Q: What does DFT-PBEsol give for LiAgAl₂Se₄ [I-42m]?
A: The bulk modulus is 50 GPa.

Q: What does PET-MAD-S 1.6 (machine-learned potential) give for Mg₂Cd₂ZnS₅ [Imm2]?
A: The bulk modulus is 62 GPa.

Q: What does MACE-MPA-0+D3(BJ) (machine-learned potential) give for Ir₃P₃I₅Cl [P31m]?
A: The bulk modulus is 51 GPa.

Q: What does SevenNet-l3i5 (machine-learned potential) give for Ba₂PtZnN [P4/mmm]?
A: The bulk modulus is 53 GPa.

Task: estimate the DFT (r2SCAN) result for AlB2-type ScZn₂.
Answer: bulk modulus 86 GPa

Task: estimate the PET-OMat-S (machine-learned potential) result for Mg₃TeS₂ [Cmc2₁].
Answer: bulk modulus 47 GPa

Task: estimate the DFT-PBEsol result for Hg3S2Se [Cmc21].
Answer: bulk modulus 57 GPa

Q: What does PBEsol+D4+SOC give for RbK₄AgSb₂ [R-3m]?
A: The bulk modulus is 17 GPa.

Task: estimate the DFT-PBEsol result for Y2NiMg [P4/mmm].
Answer: bulk modulus 57 GPa

Task: estimate the DFT-PBEsol result for Sr₃BrCl₅ [Amm2].
Answer: bulk modulus 28 GPa

Task: estimate the DFT-PBEsol result for CsRbAuSb [P2₁/m].
Answer: bulk modulus 16 GPa

Q: What does PET-OMat-S (machine-learned potential) give for Pt₄AlGa₃Ge₄ [P-43m]?
A: The bulk modulus is 113 GPa.

Task: estimate the PET-MAD-S 1.6 (machine-learned potential) result for Na₂SnGeI₆ [R3].
Answer: bulk modulus 6 GPa

Q: What does PET-MAD-S 1.6 (machine-learned potential) give for Al₂WMo [P4mm]?
A: The bulk modulus is 169 GPa.

Task: estimate the DFT-PBEsol result for CaBeSbH [P3m1].
Answer: bulk modulus 57 GPa

Q: What does PET-OMat-S+D3(BJ) (machine-learned potential) give for Cu₂ZnSiSSe₃ [Cm]?
A: The bulk modulus is 76 GPa.

Task: estimate the PET-OMAD-S (machine-learned potential) result for ScAu₅ [P4/mmm].
Answer: bulk modulus 142 GPa

Q: What does BEEF-vdW give for ScTiW₄ [F-43m]?
A: The bulk modulus is 197 GPa.

Q: What does PET-OMAD-S (machine-learned potential) give for CaRuN [P42/mmc]?
A: The bulk modulus is 122 GPa.

Task: estimate the DFT (LDA) result for Sr₂TiGeO₆ [Fm-3m].
Answer: bulk modulus 206 GPa

Task: estimate the hybrid DFT (HSE06) result for LaYInAl [F-43m].
Answer: bulk modulus 58 GPa

Q: What does DFT-PBEsol give for Mo₃IrRhAl₃ [P3m1]?
A: The bulk modulus is 205 GPa.

Task: estimate the DFT-PBEsol result for Pb₂Zn₂Se₃Te [Pm].
Answer: bulk modulus 44 GPa

Task: estimate the AFQMC result for cubic cadmium(II) selenide [F-43m].
Answer: bulk modulus 58 GPa
Experimentally, CdSe (P63mc) has a bulk modulus of 55 GPa.